Calculated properties

| Formula | Symmetry | Case | observed | Theory | Remark | Electron effective mass [electron masses] |
|---|---|---|---|---|---|---|
| Cu2InGaO4 (copper indium gallium oxide) | P-3m1, No. 164 | - | - | LDA | - | 0.47 |
| Ba2ZrPbO6 | P4/mmm | - | - | PBEsol | - | 0.21 |
| GeSiO4 | P-6m2 | at 8 GPa | - | PBEsol | - | 0.55 |
| GaSc2BN4 | Pm, No. 6 | using the GaAl2BN4 cell parameters | - | PBEsol | - | 0.61 |
| GeCP2H5I3 | Amm2, No. 38 | using the SnCP2H5I3 cell parameters | - | PBE+D3(BJ) | - | 0.34 |
| MgPb2S2Se | Imm2, No. 44 | - | - | PBE+D3(BJ) | - | 0.22 |
| NiSnNb2O8 (nickel tin niobium oxide) | C2/m, No. 12 | ε_biax = -1% in the (001) plane | - | PBE+U | - | 1.76 |
| Cs5RbBr6 (cesium rubidium bromide) | P2/m, No. 10 | uniaxial strain ∥ [100]: -0.8% | - | PW91 | - | 0.33 |
| orthorhombic tridymite (SiO2) | C2221, No. 20 | - | SiO2 (amorphous): electron mass = 0.5 m_e (film, tunnelling effective mass, thermally grown thin oxide, Fowler-Nordheim tunnelling) | LDA | - | 0.66 |
| InAl3N4 (indium aluminum nitride) | Cm, No. 8 | - | - | SCAN | - | 0.26 |
| MoSeTe | P-3m1, No. 164 | - | - | PBE+D3(BJ) | - | 0.55 |
| InGa2P3 (indium gallium phosphide) | I-4m2, No. 119 | uniaxial strain ∥ [100]: -3.6% | - | PBEsol | doubtful | 0.10 |
| tetragonal NaNbO3 | P4/mbm, No. 127 | - | - | PBEsol | doubtful | 0.39 |
| PbMgSb4O12 | P-31m, No. 162 | - | - | vdW-DF-C09 | - | 0.35 |
| Sr2LaTaO6 (strontium lanthanum tantalum oxide) | Pmm2, No. 25 | - | - | PBEsol | - | 0.51 |
| BiSbSe3 | Pmc21, No. 26 | - | - | PBE | doubtful | 0.25 |
| SnSi4C5 | Cm, No. 8 | - | - | optB88-vdW | - | 0.29 |
| WMo2S4Se2 | Cm, No. 8 | uniaxial strain ∥ [010]: -1.5% | - | GFN1-xTB (tight binding) | - | 0.97 |
| SnMgSiGeN4 | Cm, No. 8 | +2% biaxial strain in (001), no Poisson relaxation | - | mBJ | - | 0.74 |
| Sc3Ga2AlN6 | P3m1 | - | - | PBE | - | 0.27 |
| Na2H3CO4F | P21/m | -1% biaxial strain in the (010) plane | - | PBEsol | - | 0.59 |
| MgBi2SnO6 (magnesium bismuth tin oxide) | R3, No. 146 | - | - | AM05 | - | 0.95 |
| theta-Al2O3 | - | ε_biax = -1.5% in the (001) plane | - | PBEsol | - | 0.39 |
| ScAlO3 | R3 | - | - | PBEsol | doubtful: the k-points may have missed a band edge, or a crossing of bands | 4.79 |